Simulation summary

Pd4Au3Al (I4/mmm), (114) face by RPBE (remark: on (114), next to Al and Pd, at a higher saddle than the lowest, with the bond at 1.49 Å) → RPBE energy of the O2 dissociation transition state relative to the gas-phase molecule and clean surface -0.31 eV